Calculated properties

When Ni2ZnGa (#123) is calculated with DFT-r2SCAN, the plasma frequency is 6.49 eV, the Fermi velocity vF (rms) is 6.12 ×10⁵ m/s, the bulk resistivity × electron mean free path is 7.39 ×10⁻¹⁶ Ω m², the plasma frequency along the direction where it is lowest is 6.21 eV, the plasma frequency along the direction where it is highest is 6.62 eV and the figure of merit ρλ along the optimal transport axis is 7.24 ×10⁻¹⁶ Ω m².
We ran DFT-r2SCAN on MgRh2In (Fm-3m) and found that its plasma frequency is 5.62 eV, its Fermi velocity vF (rms) is 7.66 ×10⁵ m/s and its bulk resistivity × electron mean free path is 12.5 ×10⁻¹⁶ Ω m².
When AcIrZn (P63/mmc) is calculated with DFT-r2SCAN, the plasma frequency is 4.08 eV, the Fermi velocity vF (rms) is 5.06 ×10⁵ m/s, the bulk resistivity × electron mean free path is 18.0 ×10⁻¹⁶ Ω m², the plasma frequency along the direction where it is lowest is 3.97 eV, the plasma frequency along the direction where it is highest is 4.28 eV and the figure of merit ρλ along the optimal transport axis is 17.5 ×10⁻¹⁶ Ω m².
When Zr2NbSn (#123) is calculated with DFT-r2SCAN, the plasma frequency is 4.02 eV, the Fermi velocity vF (rms) is 4.29 ×10⁵ m/s, the bulk resistivity × electron mean free path is 13.8 ×10⁻¹⁶ Ω m², the plasma frequency along the direction where it is lowest is 3.92 eV, the plasma frequency along the direction where it is highest is 4.23 eV and the figure of merit ρλ along the optimal transport axis is 12.0 ×10⁻¹⁶ Ω m².